DFT results

TaV2Mo5 (I4/mmm) by r2SCAN+SOC -> DOS within ~0.2 eV of EF 0.527 states/eV per atom
LiAgSrGe2 (I-4m2) by r2SCAN+SOC -> DOS within ~0.2 eV of EF 0.322 states/eV per atom
NiAl (nickel monoaluminide) (P213) by LDA -> DOS within ~0.2 eV of EF 0.340 states/eV per atom
ZnIr3 (P-6m2) by r2SCAN -> DOS within ~0.2 eV of EF 0.885 states/eV per atom, Fermi-surface average of vF 4.238 10⁵ m/s
ZnIrNb (P-6m2) by revTPSS -> DOS within ~0.2 eV of EF 0.656 states/eV per atom, Fermi-surface average of vF 4.620 10⁵ m/s
MoRh (P2/m), on the lattice of NbRh by r2SCAN -> DOS within ~0.2 eV of EF 0.796 states/eV per atom
SnSTe (R-3m) by rVV10 -> DOS within ~0.2 eV of EF 0.477 states/eV per atom
Al2ZnCu4Zr (P4/mmm) by SG4 -> DOS within ~0.2 eV of EF 0.324 states/eV per atom